V4PtGa3 (space group P-4m2, No. 115) / DFT (r2SCAN) / mass per unit volume: 8.85 g/cc / energy above the lowest-energy combination of other phases: 60 meV per atom / atomization energy per atom: 4.50 eV per atom / DOS at the Fermi level: 0.62 per eV per atom
Cr4Co11H15 (space group I4/m, No. 87) / DFT (r2SCAN) / maximum local magnetic moment: 2.15 μB / saturation magnetization: 0.00 T / magnitude of the spin polarisation of the Fermi-level density of states: 0.00 % / energetic preference for ferromagnetism over the lowest-lying alternative ordering: -36 meV per magnetic atom
Ti4GaB6 (space group Cmmm, No. 65), (010)-oriented surface / DFT (r2SCAN) / γ_surf: 1.68 J/m2
ScMnAu4 (space group P4/mmm, No. 123), (110)-oriented surface / DFT (r2SCAN) / γ_surf: 1.07 J/m2
HfNbFe3Rh (space group P4mm, No. 99) / DFT (r2SCAN) / mass per unit volume: 10.25 g/cc / energy above the lowest-energy combination of other phases: 152 meV per atom / atomization energy per atom: 5.55 eV per atom / DOS at the Fermi level: 0.87 per eV per atom
Ta6IrAu (space group Pm-3), (221) surface / DFT (r2SCAN) / γ_surf: 2.88 J/m2
CdTiN2 (space group I4_1/amd, No. 141) / DFT (r2SCAN) / heat of formation: -0.60 eV per atom
Bi6IrO12 (space group R-3, No. 148) / DFT (r2SCAN) (remark: the magnetic order is undecided) / maximum local magnetic moment: 1.01 μB / saturation magnetization: 0.00 T
ScSbF6 (space group P21) / r2SCAN+rVV10 / calculated minimum vertical gap between the valence and conduction bands: 5.18 eV
SnAsTe (space group P-3m1, No. 164) / r2SCAN+rVV10 / bulk elastic modulus: 34 GPa
Ni2Pd4Te (space group P4/mmm, No. 123), double counting: fixed, bands: r2scan, kelvin: 600 / r2SCAN+DMFT at 600 K with a fixed double counting, paramagnetic / calculated paramagnetic-phase band gap from dynamical mean-field theory: 0.0 eV / largest long-time local moment (z component, paramagnetic DMFT): 0.70 μB / largest single-axis instantaneous local moment from dynamical mean-field theory: 1.03 μB
HfTaCo2 (space group Fm-3m) / DFT (r2SCAN) / heat of formation: -0.27 eV per atom
Cu3PtO4 (space group Pmna, No. 53) / r2SCAN+U+rVV10 / heat of formation: -0.77 eV per atom
ScWAs3 (space group P1, No. 1) / r2SCAN+rVV10 / net magnetic moment μ: 0.00 μB/atom
V7Tc7Ni3Al4B14 (space group Amm2, No. 38) / DFT (r2SCAN) / energy above the lowest-energy combination of other phases: -2 meV per atom / atomization energy per atom: 6.16 eV per atom / DOS at the Fermi level: 0.40 per eV per atom
ScTiCoPd5 (space group P4/mmm, No. 123) / DFT (r2SCAN) (remark: the magnetic order is undecided) / net magnetic moment μ: 0.17 μB/atom
CoPdZrO6 (space group P21/c) / r2SCAN+U / mass per unit volume: 6.41 g/cc / energy above the lowest-energy combination of other phases: 122 meV per atom
rutile manganese(II) fluoride / r2SCAN+U / mass per unit volume: 3.89 g/cc / energy above the lowest-energy combination of other phases: -209 meV per atom; vs measured: density = 3.93 g/cm³ (tetragonal)
Ca3PaHf3TaO14 (space group R-3m, No. 166) / DFT (r2SCAN) / cell volume per atom: 13.1 Å3/atom
AsTeCl (space group R3m), light: 520, lifetime: 1, gap: HSE06, bands: semilocal / HSE06, with r2SCAN's spin-orbit correction / calculated energy gap of the cell's light-absorbing material: 1.56 eV
HfTi2Cr3Ge3 (space group Pnma) / PBEsol+DMFT at 600 K with a fixed double counting / share of the density of states projected onto magnetic ions at the poorer gap edge in dynamical mean-field theory (0 if there is no gap or a wide band sets it): 0.00 %
Ba3Cu2Ga (space group C2/m) / DFT (r2SCAN) / heat of formation: -0.17 eV per atom
TiAlAs2 (space group Cmc2_1, No. 36) / r2SCAN+rVV10 / cell volume per atom: 19.9 Å3/atom
Ba6SrBr14 (space group R-3, No. 148) / diffusion Monte Carlo on cohesion (with LDA's fixed nodes) / E_coh (DMC): 4.16 eV per atom
AlIrO3 (space group Pc, No. 7) / DFT (r2SCAN) (remark: the magnetic order is undecided) / net magnetic moment μ: 0.02 μB/atom
orthorhombic LaFeO3 (space group Pnma), (100) surface / DFT (r2SCAN) / γ_surf: 1.20 J/m2
BaAgAs (space group P-6m2, No. 187), (11-22)-oriented surface / DFT (r2SCAN) / γ_surf: 0.65 J/m2
ordered Hf0.5Zr1.5C (space group R-3m, No. 166) / DFT (r2SCAN) / net magnetic moment μ: 0.00 μB/atom
Sr7LaGe2V6O24 (space group R-3m, No. 166) / DFT (r2SCAN) / maximum local magnetic moment: 0.93 μB / saturation magnetization: 0.18 T / magnitude of the spin polarisation of the Fermi-level density of states: 100 % / energetic preference for ferromagnetism over the lowest-lying alternative ordering: 8.7 meV per magnetic atom
Ni2Pd2PtAg (space group P4/mmm, No. 123) / DFT (r2SCAN) (remark: the magnetic order is undecided) / maximum local magnetic moment: 1.01 μB / saturation magnetization: 0.38 T / magnitude of the spin polarisation of the Fermi-level density of states: 63 % / energetic preference for ferromagnetism over the lowest-lying alternative ordering: 1 meV per magnetic atom
CuCd3O4 (space group C2/m, No. 12), start: HSE06 / DFT (HSE06) / energy gap Eg of the HSE06 starting point for one-shot GW: 1.14 eV
BaZnW2Te6 (space group P1, No. 1) / DFT (r2SCAN) / mass per unit volume: 6.88 g/cc / energy above the lowest-energy combination of other phases: 98 meV per atom / atomization energy per atom: 3.82 eV per atom / DOS at the Fermi level: 0.15 per eV per atom